Within DD-PBE0 on HSE06 geometries, silver on a lattice site (AgSi) in diamond cubic Si [Fd-3m] (charge 0, spin 1/2, about Cs symmetry, nucleus: Si with 4 Si at 2.35 to 2.36 Å, 3.78 Å from the atom with the most spin, mean of 4 alike) (remark: not the lowest state that a search found; not HSE06's ground state; may be spin-contaminated; sensitive to the k-mesh; rough, as it's sensitive to the k-mesh; the isotropic part lacks core polarization) is found to have an isotropic part of the ²⁹Si hyperfine tensor of -18.9 MHz and an axial component b of the ²⁹Si hyperfine tensor (A∥ = a + 2b) of -4.28 MHz. Within r2SCAN on HSE06 geometries, Ni on Si's site in 4H-SiC [P63mc] (4H polytype, charge -2, spin 1, on the hexagonal site of Si, about C3v symmetry, nucleus: Si with 4 C at 1.82 to 1.91 Å, 3.1 Å from the atom with the most spin, mean of 3 alike) (remark: the isotropic part lacks core polarization) is found to have an isotropic part of the ²⁹Si hyperfine tensor of 4.44 MHz and an axial component b of the ²⁹Si hyperfine tensor (A∥ = a + 2b) of -0.66 MHz.